Computed values

* MgSn<sub>5</sub> (C2/m): r²SCAN states at Fermi level with spin-orbit coupling 0.51 per eV per atom
* Cs3TlCr2Br9 (P-3m1): r²SCAN+U+rVV10 states at Fermi level with spin-orbit coupling 0.07 per eV per atom